| Compound | Space group | Method | Result |
|---|---|---|---|
| SrAgIn<sub>3</sub> | Cmcm | DFT-r2SCAN | imaginary part of the dielectric constant due to interband transitions at 0.5 eV 54; imaginary part of the dielectric constant due to interband transitions at 0.75 eV 39; imaginary part of the dielectric constant due to interband transitions at 1 eV 25; imaginary part of the dielectric constant due to interband transitions at 1.25 eV 23; imaginary part of the dielectric constant due to interband transitions at 1.5 eV 18; imaginary part of the dielectric constant due to interband transitions at 2 eV 16 |
| Zr<sub>3</sub>Ir<sub>2</sub>AuZn<sub>3</sub> | P-62m | DFT-r2SCAN | average Zr Bader charge 1.69 e; average Ir Bader charge -1.92 e; average Au Bader charge -1.28 e; average Zn Bader charge 0.02 e |
| Ba7SbS5 | Cmcm | r2SCAN+rVV10 | density of states at the Fermi energy including spin-orbit interaction 0.19 per eV per atom |
| WPd7 | I4/mmm | DFT-r2SCAN | ε′(633 nm) -13; ε<sub>2</sub> at 633 nm 30 |
| RbTlPb<sub>2</sub>I<sub>6</sub> | R3 | r2SCAN+rVV10 | energy above the hull (EAH) 52 meV atom⁻¹; cohesive energy (E<sub>coh</sub>) 2.70 eV per atom; mass per unit volume 5.28 g/cc; SOC-corrected formation energy -0.820 eV per atom |
| VRh<sub>6</sub>Sn | P4/mmm | DFT-r2SCAN | optical absorption per unit volume of a small spherical particle in water between 400 and 700 nm 7.6 μm²/μm³; optical absorption per unit volume of a small spherical particle in water between 700 and 1350 nm 2.2 μm²/μm³ |
| Y<sub>6</sub>Cu<sub>2</sub>Zn | Immm | DFT-r2SCAN | (ρλ)_max (worst transport axis) 41.6 ×10⁻¹⁶ Ω m²; transport spin polarization P<sub>t</sub> 23 % |
| ZrPdZn | P6<sub>3</sub>/mmc | DFT-r2SCAN | plasma frequency ω<sub>p</sub> 4.85 eV; root-mean-square Fermi velocity 4.75 ×10⁵ m/s; resistivity–mean free path product (ρλ) 10.5 ×10⁻¹⁶ Ω m²; lowest Drude plasma frequency 4.38 eV; highest plasma frequency ω<sub>p</sub> in any direction 5.67 eV; resistivity–mean free path product along the best axis 7.93 ×10⁻¹⁶ Ω m² |